Task: estimate the transition-state theory on HSE06-D3(BJ)//r2SCAN+rVV10 result for MoCl5 adsorbed on a full inhibitor layer of pivalic acid (bound by tBuCOOH + OH* → C5H9O2* + H2O; 2.8 per nm²), less one molecule per cell, on amorphous SiO₂ with 4.1 OH/nm² (slab cell with a surface area of 1.45 nm²) (remark: not checked against measurements; one patch of a glass that a learned potential made; the slab has a lower form; with estimated vibrations).
Answer: Arrhenius activation energy of molecular desorption (400 °C) 1.10 eV, log10 of the rate constant of molecular desorption in s⁻¹ (250 °C) 6.8, log10 of the rate constant of molecular desorption in s⁻¹ (400 °C) 9.2 and log10 of the rate constant of molecular desorption in s⁻¹ (550 °C) 10.7